[HISS] VNb2CN2 (I4/mmm): electronic DOS in a window of about ±0.2 eV centered on the Fermi energy = 0.303 states/eV per atom
[DFT-PBEsol] In2SnSTe2 (P3m1): electronic DOS in a window of about ±0.2 eV centered on the Fermi energy = 0.474 states/eV per atom, VRH shear modulus G = 12.24 GPa, Hill-averaged Young's modulus = 33.52 GPa, C11 = 60.75 GPa, C12 = 31.26 GPa, C13 = 37.10 GPa